DFT results

formula	case	functional	remark	result
bulk CdTe (F-43m) in which 6.25% of the cadmium sites are occupied by sodium (impurity density 9.0×10²⁰ cm⁻³)	without spin-orbit coupling, r2SCAN+rVV10 cell size and shape kept as before doping, periodically spaced neutral dopants	r²SCAN	not checked against measurements	hole Fermi energy measured down from the top of the valence band 0.175 eV; energy difference between the conduction band edge and the Fermi level (E$_c$ − E$_F$) 1.514 eV
InSb (F-43m) with Ge on 6.25% of the Sb sites (9.0×10²⁰ cm⁻³)	periodic array of neutral dopants, at the undoped r2SCAN+rVV10 lattice, no spin-orbit coupling	LAK on r2SCAN geometries	not checked against measurements	E$_{VBM}$ − E$_F$ of the pure host at equal hole concentration with a homogeneous compensating background charge 0.303 eV
F-43m phase of BAs with Cd-for-B substitution at 3.12% of the B positions (doping level 1.1×10²¹ cm⁻³)	neutral dopants arranged periodically, fixed undoped r2SCAN cell, without spin-orbit interaction	r²SCAN	not checked against measurements	distance of the Fermi level below the top of the valence band when as many holes are added to the undoped host's rigid bands 0.391 eV; N(E$_F$) of the undoped host with rigid bands at the same hole concentration 4.7e+21 per eV per cm³
InSb (F-43m) with Si on 1.56% of the Sb sites (2.3×10²⁰ cm⁻³)	periodic array of neutral dopants, at the undoped r2SCAN+rVV10 lattice, no spin-orbit coupling	r²SCAN	not checked against measurements	hole Fermi energy measured down from the top of the valence band 0.126 eV; energy difference between the conduction band edge and the Fermi level (E$_c$ − E$_F$) 0.230 eV
GaP (F-43m) with Si on 6.25% of the P sites (1.5×10²¹ cm⁻³)	periodic array of neutral dopants, at the undoped r2SCAN lattice, no spin-orbit coupling	LAK on r2SCAN geometries	not checked against measurements	hole Fermi energy measured down from the top of the valence band 0.267 eV; energy difference between the conduction band edge and the Fermi level (E$_c$ − E$_F$) 2.302 eV
GaP (F-43m) with C on 3.12% of the P sites (7.7×10²⁰ cm⁻³)	periodic array of neutral dopants, at the undoped r2SCAN lattice, no spin-orbit coupling	HSE06 on r2SCAN geometries	not checked against measurements	hole Fermi energy measured down from the top of the valence band 0.215 eV; energy difference between the conduction band edge and the Fermi level (E$_c$ − E$_F$) 2.456 eV
hexagonal 2H-WS$_2$ (P63/mmc) with S sites 1% occupied by Sb (3.7×10²⁰ dopants/cm³)	layered crystal in bulk form, neutral dopant superlattice, r2SCAN+rVV10 cell parameters of the undoped host, SOC excluded	LAK on r2SCAN+rVV10 geometries	not checked against measurements	hole Fermi energy measured down from the top of the valence band 0.255 eV; energy difference between the conduction band edge and the Fermi level (E$_c$ − E$_F$) 1.404 eV
F-43m phase of GaAs with Hg-for-Ga substitution at 6.25% of the Ga positions (doping level 1.4×10²¹ cm⁻³)	neutral dopants arranged periodically, fixed undoped r2SCAN cell, without spin-orbit interaction	r²SCAN	not checked against measurements	hole Fermi energy measured down from the top of the valence band 0.301 eV; energy difference between the conduction band edge and the Fermi level (E$_c$ − E$_F$) 1.087 eV